DFT results

crystal	symmetry	method	remark	magnetic moment [μB/atom]
CaCuSbS3	Pmn21	r²SCAN+rVV10	-	0.00
PbCu2SiS4	I-42m	HSE06	-	0.00
ZnZr2N3	R3m	r2SCAN	-	0.00
CsCuMo2O8	P-3	r²SCAN+U	the magnetic order is undecided	0.17
NaNd2FeO6	P21	r²SCAN+U	4f moments left out	0.00
Ni6As5Te3	P-3m1	r2SCAN	-	0.00
ZnHf2O5	Cmcm	r2SCAN	-	0.00
EuF2	Fm-3m	r2SCAN	the magnetic order is undecided	2.33
SrCu2O4	I41/a	HSE06	-	0.00
Ba2AcZr3AsO8	P4mm	r2SCAN	-	0.00
LiTlCuInS4	I-4	r2SCAN	-	0.00
PbHfO4	P21212	r2SCAN	-	0.00
PrErS3	P21/m	r2SCAN	4f moments left out	0.00
Fe4NiGa	C2/m	r2SCAN	-	1.83
Ca4AgTe5	P3m1	r2SCAN	-	0.00
GaO	R-3	r2SCAN	-	0.00
Li2Ca(CO3)2·2H2O	P21/c	r²SCAN+rVV10	-	0.00
Cr3Ru2HgGe	P4/nmm	r2SCAN	the magnetic order is undecided	0.16
Ga15Al16Ge2As31	R3m	r²SCANh	-	0.00
PbO2	Pm	r2SCAN	the magnetic order is undecided	0.00
Ag3BiRu2(SO4)6	C2	r²SCAN+U	-	0.00
Ba2ThO4	Pbam	r2SCAN	-	0.00
Cd2InAsTe2	Pmn21	r²SCAN+rVV10	-	0.00
1T-HfS2	P-3m1	r²SCAN+rVV10	-	0.00
Bi4B6O15	C2/c	r2SCAN	-	0.00
ZrTaN3	Cmcm	PBEsol	-	0.00
SrLa23V7O44(CO4)	Pm	HSE06	the magnetic order is undecided	0.17
Ta2Co3Ga	P63/mmc	r2SCAN	-	1.04
RbLiNd2Mo4O16	C2/c	r2SCAN	4f moments left out	0.00
Co7AuAs16O48	P1	r²SCAN+U	-	0.06
PbBe3Al2O7	P63mc	r2SCAN	-	0.00
SrMgBiI	P-3m1	r²SCAN+rVV10	-	0.00